According to transition-state theory on r2SCAN-D4//PBE0-D3(BJ), the gas-phase reaction Mg(OtBu)2 → Mg(OH)(OtBu) + Me2C=CH2 (remark: not checked against measurements) has a log10 of the first-order rate coefficient at the high-pressure limit, in s⁻¹, at 200 °C of -13.1, a log10 of the first-order rate coefficient at the high-pressure limit, in s⁻¹, at 300 °C of -8.2 and a log10 of the first-order rate coefficient at the high-pressure limit, in s⁻¹, at 400 °C of -4.8. According to transition-state theory on CCSD(T)//PBE0-D3(BJ), the gas-phase reaction AsH2(OEt) → AsH2(OH) + C2H4 (remark: not checked against measurements) has a log10 of the first-order rate coefficient at the high-pressure limit, in s⁻¹, at 200 °C of -15.5, a log10 of the first-order rate coefficient at the high-pressure limit, in s⁻¹, at 300 °C of -10.3 and a log10 of the first-order rate coefficient at the high-pressure limit, in s⁻¹, at 400 °C of -6.6. At the r2SCAN meta-GGA level, Co solute at the (11-21)[1-100] symmetrical tilt grain boundary in hcp Ru (most open Ru substitutional site, solute coverage 1/0.84 nm⁻²) (remark: this method missed its lab check) shows a segregation energy from substitutional solution in bulk ruthenium (negative when the solute is bound) of -0.38 eV. According to DD-r2SCAN + one-dimensional multiphonon theory with HSE06 coupling, Li on Zn's site next to a vacancy of In in InGaZnO4 (P2/m) (with its cations ordered, on the In site with 6 O neighbours at a mean 2.19 Å, net spin 3 μB at charge +1 and 2 μB at charge 0) (remark: the same atoms are lower as another defect; from an extrapolated curve; other routes probably dominate; such values missed their lab check badly, and real capture can be far faster) has a σ_n (direct multiphonon, 300 K, q = +1) of 1.9e-21 cm². According to transition-state theory with Eckart tunneling on ωB97M-V//ωB97X-D3(BJ), the silyl-transfer reaction NbCl5 + SiHCl3 → Nb(SiCl3)Cl4 + HCl in the gas phase (remark: not checked against measurements) has a log₁₀[k_∞(100 °C)/(cm³ molec⁻¹ s⁻¹)] of -34.3, a log₁₀[k_∞(200 °C)/(cm³ molec⁻¹ s⁻¹)] of -30.2, a log₁₀[k_∞(300 °C)/(cm³ molec⁻¹ s⁻¹)] of -27.5 and a log₁₀[k_∞(400 °C)/(cm³ molec⁻¹ s⁻¹)] of -25.6. At the r2SCAN meta-GGA level, wurtzite GaN alloyed with Nd at 16.7% of the cation sites (cell and ions relaxed to zero stress, single Ga40Nd8N48 SQS cell) (remark: the same calculation in r2SCAN+rVV10 missed its lab check) shows an optical dielectric constant normal to the c-axis of 6.07 and a high-frequency dielectric constant parallel to the c axis of 6.14. According to DFT (PBEsol), LiMgPdSb (F-43m, no. 216) (after r2SCAN structural relaxation) (remark: the lattice has imaginary phonons at 295 K in one or more functionals) has a Fermi velocity averaged over the Fermi surface of 6.45 ×10⁵ m/s. At the r2SCAN+rVV10 level, wurtzite AlN alloyed with Er at 4.17% of the cation sites (cell and ions relaxed to zero stress, single Al46Er2N48 SQS cell) shows a mean q_B(Al) of 2.50 e, a mean q_B(Er) of 1.90 e and a mean q_B(N) of -2.47 e. According to r2SCAN-D4//ωB97X-D3(BJ), gaseous PbBr⁻ (triplet, anion of: lead monobromide) (remark: the singlet is spin-contaminated, so the true gap is probably about twice this) has a ΔE_elec(singlet − triplet) of 0.22 eV. According to r2SCAN+rVV10, the reaction MoCp2H2 → MoH(C5H5)2* + H* (MoCp2H2 = bis(cyclopentadienyl)dihydridomolybdenum) at a full inhibitor layer of (dimethylamino)trimethylsilane (bound by SiMe3(NMe2) → SiC5H14N* + ½ H2; 2.0 per nm²) on clean W(110) (in-plane cell area 1.48 nm²) (remark: not checked against measurements; the inhibitors move aside, over an unknown barrier) has an energy change of reaction from isolated reactants to adsorbed products of -1.04 eV. According to binary-encounter-Bethe (BEB) theory on Hartree-Fock orbitals with an ωB97M-V threshold, gaseous 4-NCC6H4NH2 (name: 4-aminobenzonitrile) has a peak electron-impact total ionization cross section (TICS) of 16.7 Å². At the ωB97M-V/SMD//B3LYP-D4 level, HCl attack on a Hf(OH)2F-OHf(OH)3 cluster representing HfO2 with Hf–O bond rupture in aqueous medium (3 additional explicit water molecules, 1 M preassociated etchant, incoming ligand binds to the metal first) (remark: this method missed its lab check; the metal has fewer neighbors than in many solids, so may react far more easily than its film; the metal may hold too few waters; ωB97M-V's barriers on metals are below measured ones; forms with a further bridge, which can be much lower, were left out) shows a gas-phase electronic component of the free-energy barrier at 25 °C of 78.2 kJ mol⁻¹, a continuum solvation contribution to ΔG‡ at 25 °C of -16.1 kJ mol⁻¹, a contribution of the zero-point energy change to the free energy of activation at 25 °C of -3.9 kJ mol⁻¹, a thermal enthalpy contribution to ΔG‡ at 25 °C of -0.6 kJ mol⁻¹ and a −TΔS‡ at 25 °C of -0.2 kJ mol⁻¹. According to ωB97M-V//ωB97X-D3(BJ), the gas-phase dissociation SiMe(vinyl)⁺ → Si(vinyl) + CH3⁺ (remark: not checked against measurements) has a ΔE_diss(0 K) of 5.23 eV. According to B2GP-PLYP-D3(BJ)//ωB97X-D3(BJ), the gas-phase dissociative ionization e⁻ + TaEt → Ta + C2H5⁺ + 2 e⁻ (remark: not checked against measurements; an atom's spin-orbit lowering may be too small) has a thermochemical threshold at 0 K of 10.41 eV. At the DFT (PBEsol) level, wurtzite AlN with Sc on 41.7% of the cation sites, with the dopants filling adjacent basal planes in turn (stress-free, Al28Sc20N48 cell, uniform polarization reversal through the layered hexagonal structure) (remark: not checked against measurements) shows a ferroelectric switching energy barrier of 35.1 meV per formula unit and a ΔE between final and initial polarization states, E_final − E_initial, with dopants kept on their original sites of -6.7 meV per formula unit. According to ωB97X-D3(BJ), the transition state of the gas-phase reaction RuCp2 + Si(NH2)4 → Ru(NH2)Cp + Si(NH2)3(cyclo[CHCHCHCHCH]) (singlet path, step 1 of 2; second reactant: a molecular model of an amino group; surface modeled: silicon nitride) (remark: another of the model's groups binds in the highest saddle, which may lie too low) has a d(Si–C) for the bond formed by the reaction of 2.08 Å and a Mayer bond order of the Si–C bond formed in the reaction of 0.68. According to r2SCAN meta-GGA, GaAs (F-43m) (in hydrostatic tension) has a σ_hyd (tensile, mean linear strain 12%) of 11.0 GPa, a σ_hyd (tensile, mean linear strain 14%) of 11.1 GPa, a σ_hyd (tensile, mean linear strain 16%) of 11.1 GPa and a σ_hyd (tensile, mean linear strain 18%) of 10.9 GPa. According to B3LYP-D4/C-PCM, the fourth transition state in the aqueous cleavage of the Si-O bond of Si(OSiH3)2(OH)-OSiH3 (a cluster model of SiO2) by NH3 (3 further explicit waters, etchant at 1 mol/L, associative path; at this point: Si-O breaks) has an internuclear distance of the scissile Si–O bond to the leaving group of 2.331 Å and an unsigned wavenumber of the imaginary mode of 64 1/cm. At the HSE06 on r2SCAN+rVV10 geometries level, polar orthorhombic (Pca21) ZrO2 with Y on 6.25% of the cation sites and compensating vacancies on 1.56% of the O sites, with the dopants filling adjacent cation planes in turn, normal to the polar phase's b axis (mechanically free Zr30Y2O63 cell, single-domain switching, spacer layers turning polar and polar layers nonpolar) shows a calculated band gap (at the transition state) of 5.23 eV. At the optB88-vdW//rev-vdW-DF2 level, CH2NH2 adsorbed on Al/Rh-terminated RhAl(110) (remark: the same calculation in rev-vdW-DF2 missed its lab check) shows a reaction energy to form it from the gases CH4, NH3 and H2 of 0.62 eV. According to r2SCAN+rVV10, a shorted capacitor of wurtzite Al0.75Sc0.25N (0001) between Co(0001) electrodes (8 cation planes thick, ordered alloy with zigzag chains of the rarer cation, hcp Co strained to fit the film, abrupt single-domain model, at the interface that the polarization points toward) (remark: not checked against measurements; an electrode reconstructed) has an interface distance d from the film's terminal cations to the electrode's first atomic layer of 2.41 Å, a buckling Δz of the first electrode plane of 0.29 Å, a Bader charge per unit area of the electrode half nearer the interface of -4.56 e/nm², a mean magnetic moment in the electrode's first plane of 1.82 μB, an average Bader charge of the film's outermost N atoms of -2.25 e and a maximum N–cation rumpling at the film's termination (positive for N outward) of -0.48 Å. At the DFT (PBEsol) level, B3-type GaN with cation-site occupancies of 16.7% Ca and 16.7% Ti (cell and ions relaxed to zero stress, single Ga32Ca8Ti8N48 SQS cell) (remark: not checked against measurements) shows an a-axis length of 4.627 Å. According to ωB97M-V//r2SCAN+rVV10, HCOOH on the mono-H-terminated diamond(100)-(2×1) surface, one H per dimer atom (molecularly adsorbed at 0.99 per nm²) (remark: not checked against measurements) has an adsorption energy (negative if bound) of -0.28 eV. At the r2SCAN meta-GGA level, an O atom (bonded to 2 In, 1 Ga and 1 Zn; 3.48 Å from the defect) at interstitial H (charge +1; as a hydroxyl; nearest metals Zn at 2.3 Å, Ga at 2.5 Å, In at 2.7 Å, Zn at 2.8 Å and Ga at 3.0 Å) in non-crystalline In–Ga–Zn oxide with [In]:[Ga]:[Zn] = 1:2:1 (remark: not checked against measurements; a learned potential made the glass; includes a lasting rearrangement of the glass; without the cell's charged background, about 0.2 eV higher per unit of positive charge; with the core hole its sign may differ) shows an initial-state O 1s binding energy relative to the average for oxygen in the defect-free film of 0.39 eV and a defect-induced initial-state shift in the O 1s binding energy of the same atom of 0.40 eV.